Computed values

formula & system & functional & remark & nuclear quadrupole coupling constant C_Q of ⁷¹Ga [MHz] \\
\hline
InGaZnO4 (amorphous) & Ga atom (bonded to 4 O at 1.81 to 1.91 Å), undefected host, quenched structure no. 1 & r2SCAN with semicore states & such values missed their lab check; a learned potential made the glass & 13.9 \\